Calculated properties

Cu₄ZnCdGe₂Se₈ (Amm2, No. 38) / Hartree-Fock (remark: doubtful: it includes the strain energy of another functional's geometry) / formation energy referenced to the Fmm2 phases of Cu₂ZnGeSe₄ and Cu₂CdGeSe₄: 5.057 meV atom⁻¹